Simulation summary

formula	space group	functional	result	experiment
Cs8KYZr3Sb4As4	#5	r²SCAN	crystal density 4.07 g cm⁻³; formation energy with respect to competing phases 115 meV per atom; cohesive energy 3.13 eV atom⁻¹	-
Cu5Co3GaAlO10	#160	r2SCAN+U	crystal density 6.19 g cm⁻³; formation energy with respect to competing phases 8 meV per atom	-
Ge3Te4	#166	optB86b-vdW	crystal density 6.32 g cm⁻³; formation energy with respect to competing phases 26 meV per atom; total density of states (TDOS) at E_F 0.64 per eV per atom	-
ZnSnO2	#31	r2SCAN+rVV10	crystal density 5.67 g cm⁻³; formation energy with respect to competing phases 82 meV per atom; cohesive energy 4.19 eV atom⁻¹	-
Be2NiO3	#115	r²SCAN	crystal density 4.45 g cm⁻³; formation energy with respect to competing phases 57 meV per atom; cohesive energy 5.78 eV atom⁻¹	-
AlCrO3	R3c	r2SCAN+U	crystal density 4.61 g cm⁻³; formation energy with respect to competing phases 17 meV per atom	-
LiSrVO4	#82	r²SCAN	crystal density 3.63 g cm⁻³; formation energy with respect to competing phases 37 meV per atom; cohesive energy 5.64 eV atom⁻¹	-
Li2AuSn	#216	GGA-PBEsol	crystal density 8.20 g cm⁻³; total density of states (TDOS) at E_F 0.25 per eV per atom	-
ScPtSi	#62	r²SCAN	crystal density 8.96 g cm⁻³; formation energy with respect to competing phases -56 meV per atom; cohesive energy 6.06 eV atom⁻¹; total density of states (TDOS) at E_F 0.37 per eV per atom	-
GaN	P42/mnm	r²SCAN	crystal density 5.84 g cm⁻³; formation energy with respect to competing phases 56 meV per atom; cohesive energy 4.41 eV atom⁻¹	GaN (P63mc): density 6.095 g/cm³, cohesive energy 204.8 kcal/mol
Y2ScAlO	P4/mmm	r²SCAN	crystal density 4.49 g cm⁻³; formation energy with respect to competing phases 14 meV per atom; cohesive energy 5.24 eV atom⁻¹; total density of states (TDOS) at E_F 0.71 per eV per atom	-
ZnNi4O8	#186	r2SCAN+U	crystal density 5.74 g cm⁻³	-
SnTa2MoSe3S3	P63	r²SCAN	crystal density 6.78 g cm⁻³; formation energy with respect to competing phases 15 meV per atom; cohesive energy 5.04 eV atom⁻¹	-
WSi2As4	#160	r²SCAN	crystal density 5.93 g cm⁻³; cohesive energy 4.20 eV atom⁻¹	-
Zn2AuGaTe4	#121	r2SCAN+rVV10	crystal density 6.54 g cm⁻³; formation energy with respect to competing phases 29 meV per atom; cohesive energy 2.88 eV atom⁻¹	-
ZnRh2Se4	#227	r²SCAN	crystal density 6.83 g cm⁻³; formation energy with respect to competing phases 5 meV per atom; cohesive energy 3.81 eV atom⁻¹	-
ordered Mg0.5Cd0.375Zn0.125Te	#81	r2SCAN+rVV10	crystal density 4.76 g cm⁻³; formation energy with respect to competing phases 8 meV per atom; cohesive energy 2.83 eV atom⁻¹	-
Sc4Si3Se	#63	r²SCAN	crystal density 3.82 g cm⁻³; formation energy with respect to competing phases 4 meV per atom; cohesive energy 5.20 eV atom⁻¹; total density of states (TDOS) at E_F 0.50 per eV per atom	-
YNiB2	#62	r²SCAN	crystal density 6.00 g cm⁻³; formation energy with respect to competing phases 119 meV per atom; cohesive energy 5.77 eV atom⁻¹; total density of states (TDOS) at E_F 0.50 per eV per atom	-
Si3N4	P3	r²SCAN	crystal density 3.19 g cm⁻³; formation energy with respect to competing phases 24 meV per atom; cohesive energy 6.00 eV atom⁻¹	Si3N4 (amorphous): density 3.1 g/cm³; Si3N4 (α, P31c): cohesive energy 3993.2 kJ/mol
Nd2WO6	#13	r2SCAN+U	crystal density 7.67 g cm⁻³; formation energy with respect to competing phases 7 meV per atom	Nd2WO6 (monoclinic, scheelite-related, C2/c): density 7.55 g/cm³ (single crystal, X-ray density, X-ray diffraction)
BeAlB	#187	r²SCAN	crystal density 2.70 g cm⁻³; cohesive energy 4.33 eV atom⁻¹; total density of states (TDOS) at E_F 0.208 per eV per atom	-
LaTe2	#129	r2SCAN+rVV10	crystal density 6.86 g cm⁻³; formation energy with respect to competing phases -7 meV per atom; cohesive energy 4.72 eV atom⁻¹; total density of states (TDOS) at E_F 0.189 per eV per atom	density 6.82 g/cm³ (Fe2As structure)
cubic GeTe	-	r²SCAN	crystal density 6.23 g cm⁻³; cohesive energy 3.07 eV atom⁻¹	density 6.16 g/cm³ (cubic, 298 K); GeTe (R3m): cohesive energy 589 kJ/mol (heats of formation)
Sn(OH)I	P21/m	rev-vdW-DF2	crystal density 4.83 g cm⁻³	-
TlGaO2	C2	r2SCAN+rVV10	crystal density 8.28 g cm⁻³; cohesive energy 4.38 eV atom⁻¹	-
InGe2As	#25	r2SCAN+rVV10	crystal density 5.49 g cm⁻³; formation energy with respect to competing phases 53 meV per atom; cohesive energy 3.58 eV atom⁻¹	-
Cu4MgNb2Te8	P-4m2	r²SCAN	crystal density 5.38 g cm⁻³; formation energy with respect to competing phases 144 meV per atom; cohesive energy 3.55 eV atom⁻¹	-
Sc3TaN4	#156	r²SCAN	crystal density 6.95 g cm⁻³; cohesive energy 6.84 eV atom⁻¹; total density of states (TDOS) at E_F 0.102 per eV per atom	-
CaCo3O(PO4)3	P21/m	r2SCAN+U	crystal density 3.69 g cm⁻³; formation energy with respect to competing phases 36 meV per atom	-
HfBeSi	#194	r²SCAN	crystal density 8.52 g cm⁻³; formation energy with respect to competing phases -89 meV per atom; cohesive energy 5.63 eV atom⁻¹; total density of states (TDOS) at E_F 0.12 per eV per atom	-
SnBi3Sb6	#166	r2SCAN+rVV10	crystal density 7.48 g cm⁻³; formation energy with respect to competing phases 14 meV per atom; cohesive energy 2.79 eV atom⁻¹; total density of states (TDOS) at E_F 0.21 per eV per atom	-